DFT results

SnGeSe4 (space group P2/m), +3% biaxial strain in the (100) plane by LDA (remark: doubtful) -> elastic strain energy 11.04 meV per atom
LaYAl2O6 (space group P4/mmm), +3% biaxial strain in the (001) plane, other dimensions held by PBE -> elastic strain energy 25.39 meV per atom, mean in-plane stress (negative in compression) 11.96 GPa
CdAuP3 (space group C2/m), -1% biaxial strain in the (010) plane by SevenNet-0 (machine-learned potential) -> elastic strain energy 0.766 meV per atom, mean in-plane stress (negative in compression) -0.614 GPa
YAlO3 (space group R-3c), -3.6% uniaxial strain along [0001], other dimensions held by PET-OMat-S (machine-learned potential) -> elastic strain energy 15.64 meV per atom, σ (uniaxial, tension positive) -14.04 GPa
ZnTe, +2.4% biaxial strain in the (001) plane, other dimensions held by BLYP+D3 -> elastic strain energy 10.42 meV per atom, mean in-plane stress (negative in compression) 2.214 GPa
ordered In0.5Ga1.5O3 (space group Cm), +4.5% biaxial strain in the (001) plane, other dimensions held by SevenNet-0 (machine-learned potential) -> elastic strain energy 44.59 meV per atom, mean in-plane stress (negative in compression) 12.07 GPa
Mg6O5S (space group P2/m), -2.25% uniaxial strain along [010] by PBEsol -> elastic strain energy 4.400 meV per atom, σ (uniaxial, tension positive) -5.728 GPa
NbSiC2 (space group P3m1), -1.6% biaxial strain in the (0001) plane by PET-OMat-S (machine-learned potential) -> elastic strain energy 6.798 meV per atom, mean in-plane stress (negative in compression) -5.633 GPa